When the (100) surface of WGe2 in I4/mmm (5.0 Å film) is calculated with optB86b-vdW, the DOS within ~0.2 eV of E_F is 0.512 states/eV per atom.
We ran WC on a hcp Ag(10-10) slab in No. 194 (9.9 Å thick) and found that its DOS within ~0.2 eV of E_F is 0.289 states/eV per atom.
We ran RPBE on the (100) surface of HfWO4 in Cmmm (10.2 Å film) and found that its DOS within ~0.2 eV of E_F is 0.478 states/eV per atom.
When CdAl5 in No. 10 is calculated with SCAN, the DOS within ~0.2 eV of E_F is 0.378 states/eV per atom.